Task: estimate the PBEsol result for the (1 0 0) surface plane of ordered InSe₀.₅S₀.₅ (space group P2/m) (13.9 Å film).
Answer: mean distance to the nearest neighbour 2.588 Å, distance between the film's outermost nuclei 12.53 Å and shortest distance between two atoms 2.456 Å

Q: What does HSE06 give for the (112̄0) surface plane of ordered Na₀.₅Li₀.₅BeAs (space group P3̄m1) (5.7 Å film)?
A: The mean distance to the nearest neighbour is 2.395 Å, the distance between the film's outermost nuclei is 4.094 Å and the shortest distance between two atoms is 2.153 Å.

Q: What does r2SCAN give for the (0 1 0) surface plane of molybdenum diarsenide (space group C2/m) (4.9 Å film)?
A: The mean distance to the nearest neighbour is 2.555 Å, the distance between the film's outermost nuclei is 3.595 Å and the shortest distance between two atoms is 2.508 Å.

Task: estimate the PBEsol result for a thin film exposing the (101̄1) face of VSn (about 8 Å thick, with In for the outermost Sn).
Answer: mean distance to the nearest neighbour 2.574 Å, height between the outermost atoms 6.093 Å and distance from a replaced site to the nearest atom of the rest of the film 2.791 Å

Task: estimate the r2SCAN result for the (1 1 0) surface plane of Nb₄VMn₅ (space group P4/mmm) (6.3 Å film) (remark: doubtful).
Answer: mean distance to the nearest neighbour 2.590 Å, distance between the film's outermost nuclei 4.801 Å and shortest distance between two atoms 2.519 Å

Q: What does r2SCAN give for the (1 0 0) surface plane of CrRh (space group Cmmm) (11.4 Å film) (remark: doubtful)?
A: The mean distance to the nearest neighbour is 2.353 Å, the distance between the film's outermost nuclei is 10.68 Å and the shortest distance between two atoms is 2.113 Å.

Q: What does PBEsol give for a (001) film of RuFeIr3 (about 10 Å thick (on the ordered crystal's own axes), with Pd for the outermost Ir)?
A: The mean distance to the nearest neighbour is 2.577 Å, the height between the outermost atoms is 8.154 Å and the distance from a replaced site to the nearest atom of the rest of the film is 2.622 Å.

Task: estimate the r2SCAN result for the (1 1 1) surface plane of Ag₃ZnIn₈ (space group Pm3̄m) (3.8 Å film).
Answer: mean distance to the nearest neighbour 2.766 Å, distance between the film's outermost nuclei 1.455 Å and shortest distance between two atoms 2.754 Å

Task: estimate the r2SCAN result for the (0 1 0) surface plane of Y₂Rh₂In (space group Immm) (8.7 Å film).
Answer: mean distance to the nearest neighbour 2.714 Å, distance between the film's outermost nuclei 7.987 Å and shortest distance between two atoms 2.472 Å

Task: estimate the HSE06+D3 result for a 2D sheet of ordered MoSSe₀.₅Te₀.₅ (space group Cm) (1 layer).
Answer: mean distance to the nearest neighbour 2.452 Å, height between the outermost atoms 3.521 Å, lattice constant a 3.256 Å and lattice constant b 5.606 Å

Q: What does PBEsol give for a thin film exposing the (0001) face of Pt₂AuSn₄ (about 9 Å thick (on the ordered crystal's own axes), with Si for the outermost Sn)?
A: The mean distance to the nearest neighbour is 2.658 Å, the height between the outermost atoms is 6.407 Å and the distance from a replaced site to the nearest atom of the rest of the film is 2.575 Å.

Q: What does r2SCAN give for the (1 1 0) surface plane of Mg₃Sc₄Rh (space group P4/mmm) (4.6 Å film)?
A: The mean distance to the nearest neighbour is 2.850 Å, the distance between the film's outermost nuclei is 2.292 Å and the shortest distance between two atoms is 2.576 Å.

Task: estimate the HSE06 result for the (112̄0) surface plane of Mg₂Pb₂SnS₅ (space group R3m) (5.9 Å film).
Answer: mean distance to the nearest neighbour 2.508 Å, distance between the film's outermost nuclei 4.341 Å and shortest distance between two atoms 2.352 Å

Q: What does r2SCAN give for the (112̄0) surface plane of YZrPSe (space group R3m) (5.7 Å film)?
A: The mean distance to the nearest neighbour is 2.609 Å, the distance between the film's outermost nuclei is 4.086 Å and the shortest distance between two atoms is 2.493 Å.

Q: What does r2SCAN give for the (0 1 0) surface plane of In₃Al₂N₃P₂ (space group Cm) (5.4 Å film)?
A: The mean distance to the nearest neighbour is 2.047 Å, the distance between the film's outermost nuclei is 4.466 Å and the shortest distance between two atoms is 1.797 Å.

Task: estimate the r2SCAN+D3(BJ) result for a 2D sheet of NbSe₂IBr (space group P1̄) (4 layers).
Answer: mean distance to the nearest neighbour 2.585 Å, height between the outermost atoms 24.76 Å and mean spacing of the layers 6.798 Å